Calculated properties

Fe4RhCo3 (P4/mmm); PBEsol; volume 11.5 Å³ per atom
rhombohedral Sr2LaRuO6 (R-3, #148), +3% biaxial strain in the (11-20) plane, other dimensions held; PBE (remark: doubtful); mean electron mass 0.86 electron masses
orthorhombic Na2GeO3 (Cmc2_1, #36), at 20 GPa; PBEsol; hole mass (harmonic mean over directions) 1.114 m_e
Ga4Sb3As (Amm2), at 1.5 GPa; PET-OMat-S (machine-learned potential); volume 27.6 Å³ per atom
monoclinic In3ScAl2N6 (Cm, #8), on the lattice of In3GaAl2N6; PBE; mean distance to the nearest neighbour 1.982 Å; mean distance from the Sc site to its 4 nearest neighbours 2.068 Å
tetragonal LiIn3Ga3Bi (P4mm, #99); PBE; density of states within about 0.2 eV of the Fermi level 0.416 states/eV per atom
orthorhombic Cu2GeP2Cl2 (Fmm2, #42); WC (remark: doubtful: it includes the strain energy of another functional's geometry); energy of formation -0.11 eV per atom
orthorhombic MnCrFeO4 (Imma, #74); PBE+U; volume 11.4 Å³ per atom
monoclinic CuCrWS4 (P2/m, #10); r²SCAN (remark: doubtful: it includes the strain energy of another functional's geometry); energy of formation -0.56 eV per atom
NiIn3 (P63/mmc); PBEsol; energy of formation 0.11 eV per atom
rhombohedral Cd2HfTiO6 (R3, #146), on the lattice of Cd2HfZrO6; PBE; mean distance to the nearest neighbour 2.047 Å; mean distance from the Ti site to its 6 nearest neighbours 2.035 Å
tetragonal SrCdF4 (P4/mmm, #123); PBE; lowest optical phonon at the zone centre (negative if imaginary) 103.5 cm⁻¹; mean electronic relative permittivity 2.498; long-wavelength refractive index (mean over directions) 1.581; birefringence (extraordinary less ordinary index) -0.009